Simulation summary

We ran r²SCAN on Bi2 La1 Pd1 (space group P4/nmm) and found that its magnetization M is 0.0 μB/atom.
When Sc2O (space group I41/amd) is calculated with r²SCAN, the magnetization M is 0.0 μB/atom.
We ran r2SCAN+rVV10 on Ga2 Mg2 Se5 (space group P-3m1) and found that its magnetization M is 0.0 μB/atom.
We ran r²SCAN on C1 K1 O1 (space group I4/mmm) and found that its magnetization M is 0.0 μB/atom.
We ran HSE06+D3 on H4 Hg2 I3 N1 (space group P-42m) and found that its magnetization M is 0.0 μB/atom.
When Se1 Sn1 (space group P63mc) is calculated with HSE06+D3, the magnetization M is 0.0 μB/atom.
When Al1 Cu2 Ru1 Si1 (space group P4mm) is calculated with r²SCAN, the magnetization M is 0.0 μB/atom.
We ran HSE06+D3 on C1 K2 N2 (space group C2/m) and found that its magnetization M is 0.0 μB/atom.
When Lu5 N5 Zn2 (space group I4/mmm) is calculated with r2SCAN+rVV10, the magnetization M is 0.0 μB/atom.
When Li1 Lu1 Pd2 (space group Fm-3m) is calculated with r²SCAN, the magnetization M is 0.0 μB/atom.
When Li1 S2 Sb1 (space group C2/c) is calculated with r2SCAN+rVV10, the magnetization M is 0.0 μB/atom.
When Ba2 K5 P3 (space group P63/mmc) is calculated with r2SCAN+rVV10, the magnetization M is 0.0 μB/atom.
We ran r²SCAN on Ca1 F1 N1 Zn1 (space group R-3m) and found that its magnetization M is 0.0 μB/atom.
We ran r²SCAN on Al3 Be1 Ge2 Sc3 (space group P-62m) and found that its magnetization M is 0.0 μB/atom.
When MnI2 (space group P-3m1) is calculated with r2SCAN+rVV10, the magnetization M is 0.0 μB/atom.
We ran r2SCAN+rVV10 on Ba3 Cl1 In1 Se4 (space group I4/mcm) and found that its magnetization M is 0.0 μB/atom.
When Ag1 La1 O2 (space group I41/amd) is calculated with r²SCAN, the magnetization M is 0.0 μB/atom.
We ran r²SCAN on Pd3TlBiS2 (space group R-3m) and found that its magnetization M is 0.0 μB/atom.
When Br1 S1 Sb1 (space group Pnma) is calculated with HSE06+D3, the magnetization M is 0.0 μB/atom.
When Be2 Li1 Pt1 (space group F-43m) is calculated with r²SCAN, the magnetization M is 0.0 μB/atom.
We ran rev-vdW-DF2 on H1 Li1 O2 Pb1 (space group P4/nmm) and found that its magnetization M is 0.0 μB/atom.
When Ti2PNCl2 (space group P-3m1) is calculated with optB86b-vdW, the magnetization M is 0.0 μB/atom.
When Na2 Ni1 O4 Zn1 (space group P2/c) is calculated with r²SCAN, the magnetization M is 0.0 μB/atom.
When Ca3 In4 Ni4 (space group I-43m) is calculated with r²SCAN, the magnetization M is 0.0 μB/atom.
When Ba2 Cl1 Rb1 Si2 (space group Cmmm) is calculated with PBEsol, the magnetization M is 0.0 μB/atom.
When Ag2HgSeBr2 (space group Cmc21) is calculated with r2SCAN+rVV10, the magnetization M is 0.0 μB/atom.
When ordered Sn0.5Ge0.5I2 (space group Pm) is calculated with HSE06+D3, the magnetization M is 0.0 μB/atom.
When cotunnite-type SnCl2 is calculated with r²SCAN, the magnetization M is 0.0 μB/atom.
We ran r²SCAN on infinite-layer LaPdO2 and found that its magnetization M is 0.0 μB/atom.
We ran r²SCAN on F6 K3 Tl1 (space group Pn-3) and found that its magnetization M is 0.0 μB/atom.
We ran HSE06 on Ba7 Hf1 O21 Sn6 (space group P4/mmm) and found that its magnetization M is 0.0 μB/atom.
We ran r2SCAN+rVV10 on Ac2 Ce1 F2 O4 (space group P-3m1) and found that its magnetization M is 0.0 μB/atom.